Task: estimate the r2SCAN meta-GGA result for La2Ni3Ga5 (space group Ibam).
Answer: mean Bader charge (La) 1.46 e, mean Bader charge (Ni) -0.58 e and mean Bader charge (Ga) -0.24 e

Q: What does r2SCAN meta-GGA give for K2PO3F (space group Pnma)?
A: The mean Bader charge (K) is 0.89 e, the mean Bader charge (P) is 3.84 e, the mean Bader charge (O) is -1.58 e and the mean Bader charge (F) is -0.86 e.

Q: What does r2SCAN meta-GGA give for SrPt2Ga2 (space group P4/nmm)?
A: The mean Bader charge (Sr) is 1.44 e, the mean Bader charge (Pt) is -1.22 e and the mean Bader charge (Ga) is 0.50 e.

Task: estimate the r2SCAN meta-GGA result for elpasolite-type AlF₆H₈N₂Na.
Answer: mean Bader charge (Na) 0.92 e, mean Bader charge (Al) 2.63 e, mean Bader charge (N) -1.14 e, mean Bader charge (H) 0.51 e and mean Bader charge (F) -0.88 e

Q: What does r2SCAN meta-GGA give for La5Cu6 (space group Cmmm)?
A: The mean Bader charge (La) is 1.13 e and the mean Bader charge (Cu) is -0.95 e.

Q: What does r2SCAN meta-GGA give for ZrTiCSb (space group P-3m1)?
A: The mean Bader charge (Zr) is 1.62 e, the mean Bader charge (Ti) is 1.51 e, the mean Bader charge (C) is -2.14 e and the mean Bader charge (Sb) is -0.99 e.

Q: What does r2SCAN meta-GGA give for Au₆HfPd₅ (space group Immm)?
A: The mean Bader charge (Hf) is 1.98 e, the mean Bader charge (Pd) is -0.07 e and the mean Bader charge (Au) is -0.27 e.

Task: estimate the r2SCAN meta-GGA result for CuLa₂Pd (space group Amm2).
Answer: mean Bader charge (La) 1.28 e, mean Bader charge (Pd) -1.47 e and mean Bader charge (Cu) -1.08 e